Calculated properties

compound	symmetry	theory	remark	highest zone-center phonon frequency [cm⁻¹]
Li₂SbO₄B	Cc, no. 9	r2SCAN	without LO-TO splitting	1421
RbNbB2O6	Pmn21	r2SCAN	without LO-TO splitting	1522
ScC2N3Te	Pmma	r²SCAN+rVV10	without LO-TO splitting	2323
ZnCuKS₂	I-4m2, no. 119	r²SCAN+rVV10	without LO-TO splitting	300
ZrO₅C₄	P4/m, no. 83	r2SCAN	without LO-TO splitting	1872
Bi(BF4)F2	P1	r²SCAN+rVV10	without LO-TO splitting	1111
PaYO₄	I4₁/amd, no. 141	r2SCAN	without LO-TO splitting	664
BiS₂	C2/m, no. 12	r²SCAN+rVV10	without LO-TO splitting	494
CsAlO2	Fd-3m	r2SCAN	without LO-TO splitting	898
KIO₃	Pna2₁, no. 33	r2SCAN	without LO-TO splitting	805
Ca₄Si₃O₁₁H₂	Ama2, no. 40	r2SCAN	without LO-TO splitting	3767
Na₃AsS₃	P2₁3, no. 198	r²SCAN+rVV10	without LO-TO splitting	374